Calculated properties

formula & symmetry & system & method & enthalpy of formation [eV atom⁻¹] \\
\hline
La2AsO2 & P-1 & - & r²SCAN & -3.0 \\
Ba2ScO2(BO3) & Pnma & - & r²SCAN & -3.2 \\
TiVS4 & C2/m & - & r2SCAN+rVV10 & -1.3 \\
NaBa2MoO6 & R3m & - & r2SCAN+U & -2.4 \\
HfBrCl & P-3m1 & - & HSE06+D3 & -1.5 \\
Zr5Ni2 & Cmmm & non-spin-polarized & r²SCAN & -0.2 \\
Ti2WAl2C4 & P63/mmc & - & r²SCAN & -0.5 \\
LiLaBi & P63/mmc & - & r2SCAN+rVV10 & -0.9 \\
RbZnScF6 & F-43m & - & r²SCAN & -3.4 \\
SrLaRh2Si2 & P4/nmm & - & r2SCAN+rVV10 & -0.9 \\
SnCO3 & R-3c & - & r²SCAN & -1.3 \\
Li6Mg6Ge4Se13 & I-43m & - & r2SCAN+rVV10 & -1.1 \\
CsGaS2-mC16 & - & - & r2SCAN+rVV10 & -1.3 \\
Cs3I2Cl & P-3m1 & - & r2SCAN+rVV10 & -1.9 \\
NiSbAs & Pca21 & - & r²SCAN & -0.2 \\
LuCuGa3 & P4/nmm & - & r²SCAN & -0.4 \\
Mn4Rh7Ge6 & Im-3m & - & r²SCAN & -0.5 \\
rock-salt ZrS & - & - & GGA-PBE & -1.4 \\
KLaF4 & P4/mmm & - & r²SCAN & -4.0 \\
Ba2TeI3 & P-1 & - & r2SCAN+rVV10 & -1.9 \\
Li3AlSe3 & P1 & - & r²SCAN & -1.3 \\
Ba2PtHg & Fm-3m & - & r²SCAN & -0.6 \\
RaBeSe2 & C2/c & - & r2SCAN+rVV10 & -1.6 \\
ScSn2 & I41/amd & - & r²SCAN & -0.5 \\